We ran rVV10 on CdAt2 (R-3m) and found that its hole conductivity effective mass (directional harmonic mean) is 1.442 m₀, its VRH shear modulus G is 8.28 GPa, its Young's modulus E in the Hill approximation is 21.90 GPa, its elastic stiffness constant C11 is 38.81 GPa and its elastic stiffness constant C12 is 16.75 GPa.
We ran rVV10 on nitrogen incorporated on the sulfur sublattice in Zr2PS2 (R-3m) (1 in 14) and found that its energy of substitution is 0.83 eV.
We ran PBE0 on Pt6Pd6S23Cl (Cm) (remark: doubtful) and found that its computed width of the largest electronic gap close to E_F is 0.800 eV and its computed HOMO-LUMO gap is 0.800 eV.
When P substituting for Ru in RuO2 (P42/mnm) (6.25% P) is calculated with DFT (PBEsol), the DOS within ~0.4 eV of E_F is 0.623 states/eV per atom.
We ran DFT (PBEsol) on Ga substituting for In in ScAg2In4 (P4/mmm) (1 in 16) and found that its energy of substitution is 0.02 eV.
We ran HSE06 hybrid DFT on a neutral missing nitrogen atom in half-Heusler lithium magnesium nitride (48-atom cell) (remark: doubtful) and found that its net spin magnetization integrated over the cell is 0.250 Bohr magnetons and its maximum atom-resolved spin moment is 0.004 Bohr magnetons.
We ran DFT-LDA on the (10-10) surface plane of Sc3Ir2In3 (P-62m) (19.2 Å film) and found that its workfunction is 3.39 eV.
When Y substituting for La in LaZnAl (P4/nmm) (12.5% Y) is calculated with v2-sregTM, the DOS within ~0.4 eV of E_F is 0.799 states/eV per atom.
When a sheet of InBi2Te4 (R-3m) (1 layer) is calculated with r²SCAN+D4, the ΔH_f is -0.24 eV per atom.
When copper incorporated on the magnesium sublattice in MgTi3C (Pm-3m) (1 in 7) is calculated with r2SCAN meta-GGA, the energy of substitution is -0.13 eV.
We ran DFT (PBEsol) on the (110) surface plane of Co3CuAl2 (P4mm) (7.9 Å film) and found that its net spin moment is 0.56 μB per atom.
When the (100) surface of K3F2Br (Immm) (10.7 Å film) is calculated with r²SCAN+SOC, the EA is 0.92 eV.
We ran r2SCAN meta-GGA on lead incorporated on the magnesium sublattice (15-fold site) in CaMg6Zn6 (P6/mmm) (1 in 18) and found that its cell parameter a is 5.399 Å, its unit-cell parameter c is 9.696 Å, its average distance from the dopant site to its 15 nearest neighbors is 3.237 Å and its change in cell volume per atom is 1.137 %.
We ran HSE06 hybrid DFT on the (001) surface of MgRh2Si (Cmcm) (14.0 Å film) and found that its DOS within ~0.2 eV of E_F is 0.336 states/eV per atom.
We ran r2SCAN meta-GGA on tantalum incorporated on the calcium sublattice in calcium monoaluminate (CaAl2O4) (P2_1/m) (1 in 4) and found that its computed width of the largest electronic gap close to E_F is 3.674 eV and its computed HOMO-LUMO gap is 0.779 eV.
We ran HSE06 hybrid DFT on the (100) surface plane of Ti2CoIn (C2/m) (12.3 Å film) and found that its DOS within ~0.2 eV of E_F is 0.502 states/eV per atom.